Computed values

Formula & Symmetry & System & Method & Remark & Result & experiment \\
\hline
MgMnMo$_{2}$O$_{8}$ & #12 & ion: H, by: interstitial, directions: 1 & r²SCAN+U (on a learned potential's structures, which DFT didn't relax again where its forces were small, with any size correction from that potential's own relaxations) & - & migration barrier for interstitial H along the easiest path 0.11 eV & - \\
chalcopyrite copper aluminum diselenide & - & - & r²SCAN+rVV10 & - & density 4.83 g/cm³; energy above competing phases -35 meV/atom; cohesive energy 4.06 eV/atom & density 4.7 g/cm³ (chalcopyrite) \\
Pt$_{6}$Sb & #176 & (11$\bar{2}$0) facet & r2SCAN meta-GGA & - & surface energy 1.18 J/m² & - \\
TaZn$_{2}$P$_{3}$ & #36 & - & r2SCAN meta-GGA & - & net magnetic moment 0.00 μB per atom & - \\
NaLi$_{2}$BO$_{3}$ & #59 & - & HSE06 hybrid DFT & - & calculated band gap 6.05 eV & - \\
LiMgCd$_{2}$ZnInS$_{6}$ & #10 & (0 0 1) facet & HSE06, as a correction to r²SCAN+rVV10 & - & ionisation energy by HSE06 at the most stable face 7.30 eV; electron affinity by HSE06 4.67 eV & - \\
Mg$_{3}$Pt$_{3}$Au$_{2}$B & #189 & (21$\bar{3}$1) facet & r2SCAN meta-GGA & - & surface energy 1.29 J/m² & - \\
LaCo$_{2}$Si$_{2}$ & #14 & (0 1 1) facet, no spin & r2SCAN meta-GGA & - & work function 2.89 eV & - \\
Pt$_{3}$InSn$_{5}$ & #12 & (1 0 $\bar{1}$) facet & r2SCAN meta-GGA & - & work function 4.35 eV & - \\
Ge$_{34}$Sb$_{5}$ & #2 & (0 0 1) facet & RPBE & relaxed again to a volume 9% larger than its try's & adsorption energy of H by RPBE -0.12 eV; adsorption energy of OH by RPBE -0.10 eV; adsorption energy of H less that of OH by RPBE -0.02 eV & - \\
Ca$_{2}$SnSb(SO$_{4}$)$_{6}$ & #146 & no spin & r²SCANh & - & volume 14.9 Å³ per atom & - \\
bismuth orthoborate (BiBO$_{3}$) & #14 & (1 1 $\bar{2}$) facet & r2SCAN meta-GGA & - & surface energy 0.43 J/m² & - \\